## AlMo2 in #140
PBEsol results
product of resistivity and electron mean free path in the ab plane: 16.81 10⁻¹⁶ Ω m²
c-axis resistivity–mean free path product: 7.361 10⁻¹⁶ Ω m²
VRH Poisson's ratio: 0.295
polycrystalline longitudinal sound velocity: 6.483 km/s
polycrystalline shear wave velocity: 3.493 km/s
elastic-constant Debye temperature T_D: 469.7 K

## fcc Pt, +3% axial strain in the [001] direction
SCAN results
product of resistivity and electron mean free path in the ab plane: 3.573 10⁻¹⁶ Ω m²
c-axis resistivity–mean free path product: 3.636 10⁻¹⁶ Ω m²
strain energy E_s: 5.341 meV atom⁻¹
stress along the uniaxial loading direction (positive for tension): 4.560 GPa

## CuYSi in #187
PBEsol results
product of resistivity and electron mean free path in the ab plane: 21.54 10⁻¹⁶ Ω m²
c-axis resistivity–mean free path product: 6.092 10⁻¹⁶ Ω m²

## Pd2Ge in #139
r2SCAN results
product of resistivity and electron mean free path in the ab plane: 16.11 10⁻¹⁶ Ω m²
c-axis resistivity–mean free path product: 7.001 10⁻¹⁶ Ω m²
total energy with respect to the P-62m structure: 81.08 meV atom⁻¹

## InCu2W in #123
r2SCAN results
product of resistivity and electron mean free path in the ab plane: 13.00 10⁻¹⁶ Ω m²
c-axis resistivity–mean free path product: 14.14 10⁻¹⁶ Ω m²

## La2YGa in P4/mmm
PBEsol results
product of resistivity and electron mean free path in the ab plane: 12.50 10⁻¹⁶ Ω m²
c-axis resistivity–mean free path product: 12.36 10⁻¹⁶ Ω m²
VRH Poisson's ratio: 0.227
polycrystalline longitudinal sound velocity: 3.616 km/s
polycrystalline shear wave velocity: 2.150 km/s
elastic-constant Debye temperature T_D: 235.6 K

## Ru2TaZr in #123
r2SCAN results
product of resistivity and electron mean free path in the ab plane: 13.41 10⁻¹⁶ Ω m²
c-axis resistivity–mean free path product: 6.124 10⁻¹⁶ Ω m²

## tetragonal Pt2Si, +2% axial strain in the [001] direction
rMS-RPBEl results
product of resistivity and electron mean free path in the ab plane: 17.09 10⁻¹⁶ Ω m²
c-axis resistivity–mean free path product: 6.413 10⁻¹⁶ Ω m²
strain energy E_s: 3.507 meV atom⁻¹
stress along the uniaxial loading direction (positive for tension): 3.475 GPa

## B2 AlRu, -1.2% axial strain in the [001] direction
TASK results
product of resistivity and electron mean free path in the ab plane: 5.563 10⁻¹⁶ Ω m²
c-axis resistivity–mean free path product: 5.301 10⁻¹⁶ Ω m²

## Sn4AuPt in #123
PBEsol results
product of resistivity and electron mean free path in the ab plane: 14.57 10⁻¹⁶ Ω m²
c-axis resistivity–mean free path product: 10.17 10⁻¹⁶ Ω m²
VRH Poisson's ratio: 0.433
polycrystalline longitudinal sound velocity: 3.259 km/s
polycrystalline shear wave velocity: 1.117 km/s
elastic-constant Debye temperature T_D: 131.8 K

## Mg4RhAg in P4/mmm
PBEsol results
product of resistivity and electron mean free path in the ab plane: 13.09 10⁻¹⁶ Ω m²
c-axis resistivity–mean free path product: 16.62 10⁻¹⁶ Ω m²
VRH Poisson's ratio: 0.263
polycrystalline longitudinal sound velocity: 4.889 km/s
polycrystalline shear wave velocity: 2.771 km/s
elastic-constant Debye temperature T_D: 351.6 K

## WAlCN in #156
r2SCAN results
product of resistivity and electron mean free path in the ab plane: 22.69 10⁻¹⁶ Ω m²
c-axis resistivity–mean free path product: 28.33 10⁻¹⁶ Ω m²

## SrMgPt2Sn in I-4m2
PBEsol results
product of resistivity and electron mean free path in the ab plane: 12.23 10⁻¹⁶ Ω m²
c-axis resistivity–mean free path product: 18.78 10⁻¹⁶ Ω m²
VRH Poisson's ratio: 0.369
polycrystalline longitudinal sound velocity: 3.656 km/s
polycrystalline shear wave velocity: 1.667 km/s
elastic-constant Debye temperature T_D: 200.2 K

## W3Ge in #123
r2SCAN results
product of resistivity and electron mean free path in the ab plane: 8.079 10⁻¹⁶ Ω m²
c-axis resistivity–mean free path product: 6.603 10⁻¹⁶ Ω m²

## AuCaBa2 in #123, at the lattice parameters of Ba2SrAu
PBEsol results
product of resistivity and electron mean free path in the ab plane: 19.16 10⁻¹⁶ Ω m²
c-axis resistivity–mean free path product: 23.33 10⁻¹⁶ Ω m²

## HfPd2 in I4/mmm
r2SCAN results
product of resistivity and electron mean free path in the ab plane: 10.41 10⁻¹⁶ Ω m²
c-axis resistivity–mean free path product: 15.61 10⁻¹⁶ Ω m²

## YTa2Ru3 in P4/mmm
PBEsol results
product of resistivity and electron mean free path in the ab plane: 17.48 10⁻¹⁶ Ω m²
c-axis resistivity–mean free path product: 9.989 10⁻¹⁶ Ω m²
VRH Poisson's ratio: 0.312
polycrystalline longitudinal sound velocity: 4.755 km/s
polycrystalline shear wave velocity: 2.485 km/s
elastic-constant Debye temperature T_D: 323.1 K

## L11 CuPt
WC results
product of resistivity and electron mean free path in the ab plane: 6.781 10⁻¹⁶ Ω m²
c-axis resistivity–mean free path product: 15.50 10⁻¹⁶ Ω m²

## Pt2Zr2Sr in #139
PBEsol results
product of resistivity and electron mean free path in the ab plane: 16.69 10⁻¹⁶ Ω m²
c-axis resistivity–mean free path product: 24.36 10⁻¹⁶ Ω m²
VRH Poisson's ratio: 0.333
polycrystalline longitudinal sound velocity: 4.144 km/s
polycrystalline shear wave velocity: 2.074 km/s
elastic-constant Debye temperature T_D: 242.8 K

## Pt2Ge in #139
PBEsol results
product of resistivity and electron mean free path in the ab plane: 16.38 10⁻¹⁶ Ω m²
c-axis resistivity–mean free path product: 6.740 10⁻¹⁶ Ω m²

## RhPt in R-3m
r2SCAN results
product of resistivity and electron mean free path in the ab plane: 3.614 10⁻¹⁶ Ω m²
c-axis resistivity–mean free path product: 3.527 10⁻¹⁶ Ω m²

## AlRhMo in #107
LDA results
product of resistivity and electron mean free path in the ab plane: 12.08 10⁻¹⁶ Ω m²
c-axis resistivity–mean free path product: 27.89 10⁻¹⁶ Ω m²

## CaPdGa2Ge in I4mm
PBEsol results
product of resistivity and electron mean free path in the ab plane: 12.99 10⁻¹⁶ Ω m²
c-axis resistivity–mean free path product: 15.27 10⁻¹⁶ Ω m²
VRH Poisson's ratio: 0.331
polycrystalline longitudinal sound velocity: 4.345 km/s
polycrystalline shear wave velocity: 2.185 km/s
elastic-constant Debye temperature T_D: 274.2 K

## AuCuBa2 in #160, at the lattice parameters of Ba2CuZn
PBEsol results
product of resistivity and electron mean free path in the ab plane: 28.15 10⁻¹⁶ Ω m²
c-axis resistivity–mean free path product: 37.85 10⁻¹⁶ Ω m²